Computed values

| Compound | Space group | Theory | Energy loss at the strongest EEL peak by time-dependent density functional theory [eV] |
|---|---|---|---|
| tetragonal Ba₂SrTi₂O₇ | I4/mmm, tetragonal | time-dependent r²SCAN | 29.5 |